{"formula": "Zn_6 on hydroxylated monoclinic HfO2(-111) (2.3 terminal, 2.3 bridging OH per nm²)", "case": "putative global minimum, unreacted with the surface", "xc": "HSE06+D3(BJ)//r²SCAN+rVV10", "remark": "the same calculation in r2SCAN+rVV10 missed its lab check", "binding energy per atom against isolated adatoms (positive if bound) [eV]": 0.19, "binding energy per atom against free atoms (positive if bound) [eV]": 0.61, "energy to split into adsorbed clusters of 4 and 2 atoms [eV]": 0.57}